Computed values

Within PET-OMat-S (machine-learned potential), RuPt₂NiGe₄ in Pm is found to have a formation enthalpy of -0.36 eV atom⁻¹.

Within HSEsol, ordered Hf₀.₅Zr₀.₅Se₂ in I4̄m2 (+3% uniaxial strain along [001]) (remark: doubtful: the step to a band edge, which was taken from another method's bands, may not hold here) is found to have a computed lowest direct bandgap of 0.811 eV.